At the DFT-r2SCAN level, a cubic AuIrNb6(210) slab (space group Pm-3, No. 200) shows a workfunction of 4.16 eV. According to DFT-r2SCAN, a cubic Co2GeTi(110) slab (space group Fm-3m, No. 225) (remark: on (110), next to Co and Ti) has a NH3 dissociated-state energy with the fragments next to each other (r2SCAN meta-GGA) of -2.08 eV. According to r2SCAN+rVV10, orthorhombic MgO5Te2 (space group Pbcn, No. 60) has a formation enthalpy of -1.66 eV atom⁻¹. According to DFT-r2SCAN, Ag3Au3In (space group P63/m) has a calculated density of 13.66 g/cm³, a formation energy with respect to competing phases of 16 meV per atom and an E_coh per atom of 3.15 eV atom⁻¹.